ωB97M-V//r²SCAN+rVV10 predicts that the reaction O-H* + SiMe2(NMe2)2 → O-SiMe2(NMe2)* + HNMe2 (SiMe2(NMe2)2 = bis(dimethylamino)dimethylsilane) on amorphous Ta2O5 film surface with an areal OH density of 4.7/nm² (lateral cell area: 1.27 nm²) (remark: not checked against measurements; one patch of a glass that a learned potential made; the slab has a lower form) has an energy change of reaction from isolated reactants to adsorbed products of -2.00 eV, a reaction energy from the separated reactants to the separated products of -1.19 eV, a reaction energy between isolated reactants and isolated products, surface annealed of -1.62 eV and a desorption energy of the gaseous by-product of 0.82 eV. rev-vdW-DF2 gives scission of surface-bound Co(CO)(NO) into surface-bound Co(CO) and NO on the Al/Co termination of CoAl(110) (remark: this method puts whole depositions too far uphill) a reaction energy with each species adsorbed separately of 0.44 eV.